compound & space group & system & functional & remark & result \\
\hline
gas-phase dissociative electron attachment e⁻ + SbMe2(SMe) → SbMe(SMe)⁻ + CH3 & - & - & PBE0-D3(BJ)//ωB97X-D3(BJ) & not checked against measurements & 0 K thermochemical threshold energy 1.12 eV \\
amorphous In-Ga-Zn oxide (In:Ga:Zn = 3:1:2) & - & O atom (bonded to 2 In and 1 Zn; 2.77 Å from the defect) at an O vacancy holding one H (charge -1; as H on metal; the missing O was bonded to 3 In and 1 Zn; nearest metals Zn at 1.7 Å, In at 2.1 Å, In at 2.4 Å, In at 2.5 Å and In at 3.5 Å) & r²SCAN & not checked against measurements; a learned potential made the glass; it may ionize in a larger cell; metals trap two of the electrons, and in HSE06 such forms are almost never as stable as charge +1; without the cell's charged background, about 0.2 eV higher per unit of positive charge; with the core hole its sign may differ & O 1s binding energy shift in the initial-state approximation, relative to the O mean in the pristine film 0.24 eV; defect-induced initial-state shift in the O 1s binding energy of the same atom -0.01 eV \\
hydroxylated monoclinic HfO2(-111), with 2.3 terminal OH and 2.3 bridging OH per nm² & - & reaction OH* + MeSO3H → O3SMe* + H2O (surface group's replacement), 1.31 nm² cell & r2SCAN+rVV10 & not checked against measurements; no saddle was found; the barrier from the intact adsorbed state is unknown & activation barrier from the start of the path 0.00 eV; max(Ej − Ei) over all states i and later states j of the reaction path, including the desorbed state 1.33 eV \\
N solute diffusion in the bcc Mo lattice & - & - & GGA-PBEsol & the same calculation in r2SCAN missed its lab check & energy of N in the substitutional position above its ground-state configuration there 0.96 eV; E(N_i) − E(most stable N state there) 0.00 eV \\
the reaction Al(CH2CHCH2)(CH3)* → Al(CH2CHCH2)* + CH3* on Al/Co-terminated CoAl(110) & - & - & rev-vdW-DF2 & this method puts whole depositions too far uphill & ΔE_rxn (species adsorbed separately) 0.14 eV \\
ScAl7N8 & Cm & Si on N's site, an ordered alloy, on the 2a site with 4 Al neighbours at a mean 1.94 Å & HSE06 & not checked against measurements & spectral width of the emission at T = 300 K (h⁺ capture, initial q = -1) 0.53 eV \\
silicon dangling bond back-bonded to three carbon atoms near the interface of SiO₂ with the (112̄0) face of 4H-SiC & - & 0.8 Å into the 4H-SiC from interface 2, total charge +1, reaction: Si-H + H in a bond of the channel → bare Si + H2 & HISS & one path at one site in one model; an end point may not be fully relaxed; a higher saddle may be missing; more than one step, with one saddle converged; the same calculation in HSE06 missed its lab check & energy of the transition state relative to the neutral dangling bond alone, H2 in the gas and a hole at the valence edge of 4H-SiC -0.28 eV \\
gaseous 1-ethylcyclopentadiene (EtCpH) & - & C atom (bonded to H and 2 C; C-C 1.35 to 1.50 Å), isolated gas-phase molecule & HSE06 ΔSCF on r2SCAN+rVV10 geometries & - & C 1s CEBE (vs. vacuum, calibrated to one measured line) 289.73 eV; carbon 1s core-electron binding energy shift (ΔCEBE) from C bonded to 4 H in gaseous CH₄ -1.11 eV \\
amorphous In-Ga-Zn oxide (In:Ga:Zn = 5:1:6) & - & O atom (bonded to 1 Ga and 3 Zn; 3.40 Å from the defect) at interstitial H (charge -1; as H on metal; nearest metals Zn at 1.6 Å, In at 2.0 Å, Zn at 3.0 Å, Ga at 3.1 Å and Zn at 3.2 Å) & LAK on r2SCAN geometries & such values missed their lab check; a learned potential made the glass; usually not the lowest form at this charge & ¹⁷O C_Q 3.88 MHz \\
dried a-SiO₂ with strained, exposed Si sites and 1.4 free OH/nm² & - & reaction [C6H5N]H* + MoCl5 → [C6H5N]MoCl4* + HCl at a full inhibitor layer of aniline (bound by aniline → C6H6N* + H*; 1.4 per nm²), supercell area 1.45 nm², p_gas = 10 Pa & transition-state theory on r2SCAN+rVV10 & not checked against measurements; one patch of a glass that a learned potential made; the slab has a lower form; with estimated vibrations & log10 k_des (k_des in s⁻¹) for the gaseous product at 400 °C 12.0; log10 of the fraction of impinging molecules that react at 400 °C -8.9 \\
Ge(111) whose outermost Ge atoms each hold one H & - & reaction Ge-H* + MoO2Cl2 → Ge-MoO2Cl* + HCl (ligand exchange on a hydrogen-ended surface), surface cell area 1.25 nm² & transition-state theory on r2SCAN+rVV10 & not checked against measurements & base-10 logarithm of the rate constant (s⁻¹) at 300 °C, with the adsorbed state as the initial state 2.9; base-10 logarithm of the rate constant (s⁻¹) at 400 °C, with the adsorbed state as the initial state 4.3 \\
product complex of the gas-phase protolysis Mo(N(CH3)2)4 + CH3OH → Mo(N(CH3)2)3(CH3O) + HN(CH3)2 & - & multiplicity: singlet & ωB97X-D3(BJ) & - & scissile Mo–N bond distance 2.51 Å; Mayer bond order of the Mo–N bond broken in the reaction 0.23; scissile H–O bond distance 2.13 Å; Mayer bond order of the H–O bond broken in the reaction 0.00; Mo–O distance (bond formed in the reaction) 1.96 Å; Mo-O Mayer bond order (bond formed by the reaction) 0.80 \\
amorphous phase of InGaZnO₄ (270 K/ps quench) & - & In atom (bonded to 5 O; 3.80 Å from the defect) at an O vacancy holding one H (charge -1; as H on metal; the missing O was bonded to 1 In, 1 Ga and 2 Zn; nearest metals Ga at 1.9 Å, In at 2.2 Å, Zn at 2.2 Å, Zn at 2.7 Å and Zn at 3.6 Å) & LAK on r2SCAN geometries & such values missed their lab check, which had only other elements; a learned potential made the glass; it may ionize in a larger cell; metals trap two of the electrons, and in HSE06 such forms are almost never as stable as charge +1 & ¹¹⁵In NMR quadrupolar coupling parameter C_Q 162 MHz \\
amorphous ternary oxide containing gallium and zinc in a mole ratio of 1 to 5 & - & Zn atom (bonded to 3 O; to 4 O without the defect; 3.90 Å from the defect) at an O vacancy holding one H (charge -1; as H on metal; the missing O was bonded to 4 Zn; nearest metals Zn at 1.8 Å, Zn at 1.8 Å, Zn at 2.2 Å, Zn at 2.7 Å and Zn at 3.3 Å) & HSE06 on r2SCAN geometries & such values missed their lab check; a learned potential made the glass; metals trap two of the electrons, and in HSE06 such forms are almost never as stable as charge +1 & C_Q (e²qQ/h) of ⁶⁷Zn 7.9 MHz \\
third transition state in the aqueous cleavage of the Si-O bond of Si(OH)F2-OH by acid hydrolysis with H3O⁺ & - & 3 further explicit waters, etchant at 1 mol/L, associative path; at this point: H transfer & B3LYP-D4/C-PCM & - & Si–O distance to the leaving group 1.882 Å; unsigned wavenumber of the imaginary mode 257 cm⁻¹ \\
non-polar orthorhombic (Pbcn) HfO2 with Zr on 50% of the cation sites, with the dopants filling adjacent cation planes in turn, normal to the polar phase's b axis & - & Hf₁₆Zr₁₆O₆₄ supercell, zero stress & r2SCAN+rVV10 & - & pseudocubic lattice parameter, shortest axis 4.952 Å; intermediate pseudocubic lattice constant 5.204 Å; largest pseudocubic lattice parameter 5.691 Å \\